BaMg2Au3 (space group Cmcm, no. 63) by r²SCAN => reflectance (450 nm) 57 %, reflectance (550 nm) 61 %, reflectance (633 nm) 65 %, reflectance (650 nm) 65 %
Ag5Ga2Sn2 (space group P-1, no. 2), 119Sn Mössbauer parameters by r²SCAN => isomer shift against CaSnO3 or SnO2 (Sn) 2.61 mm/s, quadrupole splitting (Sn) 0.97 mm/s, field gradient Vzz (Sn) -11.6 ×10²¹ V/m², field gradient's asymmetry (Sn) 0.18
DyPd2Si2 (space group I4/mmm, no. 139) by r²SCAN => volume 16.9 Å³/atom
Ba2MgAg4Ga3 (space group P-4m2, no. 115) by r²SCAN => reflectance (450 nm) 56 %, reflectance (550 nm) 65 %, reflectance (633 nm) 67 %, reflectance (650 nm) 67 %
ZrRh6Ga5 (space group Cmmm, no. 65) by r²SCAN => elastic constant (C44) 86.6 GPa, elastic constant (C55) 81.7 GPa, elastic constant (C66) 109 GPa
C6H16N6O10Zn (space group C2/c) by r2SCAN+rVV10 shifted to the HSE06 gap => onset of direct absorption at 1 per μm 5.40 eV, theoretical onset above band gap 0.23 eV, onset of direct absorption at 10 per μm 6.76 eV, direct absorption at 589 nm 0.00 per μm, efficiency of an ideal solar cell 0.5 μm thick by direct absorption 0.0 %
BaC2O4 (space group P-1) by r2SCAN + spin-orbit coupling => valence spin splitting 0.00 meV, valence spin splitting coefficient α 0.00 eV Å, conduction spin splitting 0.00 meV, conduction spin splitting coefficient α 0.00 eV Å
Tl2GaNp3O12 (space group P-1) by r2SCAN+U => mean Bader basin volume (Tl) 35.4 Å³, mean Bader basin volume (Ga) 6.9 Å³, mean Bader basin volume (Np) 14.0 Å³, mean Bader basin volume (O) 15.5 Å³
Rb3AuSi4 (space group Pmmn) by r²SCAN => distance to the next valence band 0.00 eV
CaMg2Ag2 (space group I4/mmm, no. 139) by r²SCAN => nearest neighbours (Ag–Ag) 2.71 Å, nearest neighbours (Mg–Ag) 2.79 Å, nearest neighbours (Ca–Ag) 3.33 Å
Pt2Cu3 (space group R-3m) by r²SCAN => colour CIELAB (L*) 86, colour CIELAB (a*) 1, colour CIELAB (b*) 8, colour CIELAB (C*) 8
Rb2Ag2USe4 (space group C2/m, no. 12) by HSE => theoretical band gap 1.95 eV
Sc2TiCu (space group P4/mmm, no. 123) by r²SCAN => mean spins with what they induce (Ti) 2.34 μB
ThPa3O8 (space group R-3m, no. 166) by r²SCAN => permittivity at 633 nm (ε1) 1.3, permittivity at 633 nm (ε2) 1.6
ScSeCl (space group Pmmn) by r2SCAN+rVV10 => volume 24.7 Å³/atom
Ag4InSn (space group F-43m, no. 216) by r²SCAN => states at Fermi level with spin-orbit coupling 0.30 per eV per atom